{"compound": "SnAg2TeS2", "space_group": "Cmc21", "method": "r²SCAN+rVV10", "mean on site force constant (Ag) [N/m]": 47, "mean on site force constant (Sn) [N/m]": 184, "mean on site force constant (Te) [N/m]": 102, "mean on site force constant (S) [N/m]": 123}
{"compound": "AgY3O6", "space_group": "P-1", "method": "DFT-r2SCAN", "highest phonon frequency [cm-1]": 655, "highest longitudinal phonon frequency at gamma [cm-1]": 655, "mean phonon frequency [cm-1]": 323, "Debye temperature of the mean phonon frequency [K]": 620, "widest phonon gap [cm-1]": 0, "zero point energy [meV/atom]": 60.1}
{"compound": "VO2", "space_group": "P1", "method": "DFT-HSE06", "electronic permittivity": 7.02, "refractive index": 2.65, "birefringence": 0.119, "reflectance below the gap": 0.204, "electronic polarisability [Å³ per formula unit]": 4.85, "experimental value": "VO2 (P21/c): electronic permittivity 9.7, refractive index 2.51 (at 630 nm)"}
{"compound": "YbLiP4O12", "space_group": "C2/c", "system": "evaluated at temperature T = 600 K", "method": "DFT-r2SCAN", "lattice thermal conductivity (a) [W/(m K)]": 1.4, "lattice thermal conductivity (b) [W/(m K)]": 1.5, "lattice thermal conductivity (c) [W/(m K)]": 1.2}